Simulation summary

formula  symmetry  method  result
monoclinic B3GaN2Sb2  Pm  LDA (VWN)  theoretical band gap 0.00 eV
cubic Cu7Nb  Fm-3m  SCAN+rVV10  volume 12.4 Å³/atom